DFT results

Q: What does DFT (LDA) give for Ag8In3Sb (R3m) (remark: doubtful: the k-mesh, or the interpolation on it, may be too coarse)?
A: The D(E) averaged from about 0.4 eV below to about 0.4 eV above EF is 0.290 states/eV per atom.

Q: What does DFT (r2SCAN) give for MoNb2O8 (Cmm2) (+1% biaxial strain in the (001) plane)?
A: The directional harmonic mean hole mass ⟨1/mh*⟩⁻¹ is 2.428 m_e and the average of the two in-plane principal stresses (tension taken as positive) is 4.776 GPa.

When YTaO4 (phase not stated) is measured, the density is 7.5 g/cm³ (Nb-activated phosphor).
Task: estimate the DFT (r2SCAN) result for yttrium orthotantalate (P-4m2).
Answer: cell parameter a 3.568 Å, lattice parameter c 5.384 Å, theoretical density 8.085 g/cm³, mean nearest-neighbour distance 2.099 Å, shortest O–neighbor distance in the first coordination shell 2.022 Å and distance from oxygen to the furthest atom in its first coordination sphere 2.571 Å

Task: estimate the optB88-vdW+SOC result for Cu3Ni2 (P-3m1).
Answer: D(E) averaged from about 0.2 eV below to about 0.2 eV above EF 1.123 states/eV per atom

Q: What does vdW-DF-cx give for C4Cl3CoO4Si (R3) (+1.5% uniaxial strain along [11-20], other dimensions held)?
A: The calculated VBM–CBM gap is 3.84 eV.

Task: estimate the r2SCAN+D3(BJ) result for HgCd5S3Se3 (P3m1).
Answer: electron band mass 0.10 m_e

Q: What does DFT-PBEsol give for Ir2Mn (Cmcm) (remark: not the ground state; doubtful)?
A: The E_f is -0.15 eV per atom.

Q: What does DFT (r2SCAN) give for ZnMg2HgTe4 (Pmm2)?
A: The volume per atom is 32.8 Å³/atom.